Calculated properties

Formula	Space group	System	Method	Resistivity times mean free path, ρλ (along c) [10⁻¹⁶ Ω m²]
VAs	P63/mmc	-	DFT-PBE	17.26
Nb3CN	R3m	at the lattice parameters of Zr3CN	DFT-PBEsol	8.339
ThCr2Si2-type BaPd2As2	I4/mmm	at the lattice parameters of CaPd2As2	DFT-PBE	11.19
hafnium tantalum niobium nitride HfTaNbN3	I4mm	at the lattice parameters of HfTaNbC3	DFT-PBEsol	17.29
O3-lithium titanium disulfide	-	-	DFT-PBE	113.3
ordered Ti0.5Zr0.5N	P-6m2	-	DFT-PBEsol	8.091
RuNiGeSi	P4mm	-	DFT-PBE	16.88
intermetallic Ta2Be	I4/mcm	-	DFT-PBEsol	7.169
hafnium niobium nitride Hf2NbN3	P-3m1	at the lattice parameters of Hf2ZrN3	DFT-PBE	10.36
tantalum niobium molybdenum phosphide TaNbMoP3	P-6	-	DFT-PBEsol	14.80
intermetallic Ni2In3	P-3m1	at 9 GPa	DFT-PBEsol	17.44
Hf2NbCN2	I4mm	-	DFT-PBEsol	21.46
intermetallic LaAl4	I4/mmm	-	DFT-PBE	10.36
Fe2YSi2	I4/mmm	-	DFT-PBEsol	8.222
intermetallic TlBi2	P6/mmm	-	PW91	8.528
niccolite (nickel arsenide)	-	-	DFT-PBE	7.760